DFT results

At the PBEsol level, Mg3Ag13 (P4mm) shows a density of states within about 0.4 eV of the Fermi energy of 0.266 states/eV per atom.
According to PBEsol, InGaAlP₃ (#156) (biaxially strained by +1% in the (0001) plane) has a wavenumber of the lowest-lying optical phonon at the Brillouin zone centre (negative if imaginary) of 57.65 cm-1.
At the PBE level, MnFePtCo (#47) shows a magnetic moment of 2.2 μ_B/atom.
According to PBE, Ni2PAsS2 (P21) (+1% biaxial strain in the (001) plane) has a unit-cell edge length a of 5.685 Å, a b of 5.688 Å, a lattice constant c of 5.602 Å, a volumetric mass density of 5.269 g/cm³, a mean nearest-neighbour distance of 2.263 Å and a minimum distance from As to its nearest neighbors of 2.312 Å.